Computed values

According to DFT-HSE06, cubic FrSrF3 (space group Pm-3m, cubic) has a theoretical band-gap energy of 8.0 eV.